First-principles data

Calculations on orthorhombic Pb2OBr2 [Cmmm] with HSE06@PBE yield a theoretical energy band gap of 1.99 eV.